Computed values

At the binary-encounter-Bethe (BEB) theory on G0W0 levels//ωB97X-D3(BJ) level, gaseous HNsBu2 (name: di-sec-butylamine) (remark: not checked against measurements) shows a total electron-impact ionization cross section at 70 eV of 26.3 Å², a total electron-impact ionization cross section at 100 eV of 25.5 Å², a total electron-impact ionization cross section at 200 eV of 20.1 Å², a total electron-impact ionization cross section at 500 eV of 11.7 Å² and a total electron-impact ionization cross section at 1000 eV of 7.05 Å².